Computed values

isolated Na⁰–Rb⁰ atom pair, lowest-energy state found, with respect to the isolated atoms / scalar-relativistic ωB97M-V (remark: not checked against measurements) / interatomic potential at 1.1 Å 56.54 eV / interatomic potential at 1.2 Å 40.21 eV / interatomic potential at 1.3 Å 28.54 eV / interatomic potential at 1.4 Å 20.14 eV / interatomic potential at 1.5 Å 14.16 eV / interatomic potential at 1.6 Å 9.947 eV